Formula  Symmetry  Method  Crystallographic density D$_x$ [g/cc]  Energy relative to the most stable decomposition products [meV/atom]  Cohesive energy [eV per atom]
SrGa$_4$Se$_7$  Pmn2$_1$, orthorhombic  r2SCAN+rVV10  4.89  43  3.72
K$_{27}$NaLi$_4$Si$_{32}$  R3, rhombohedral  DFT (r2SCAN)  1.70  7  2.97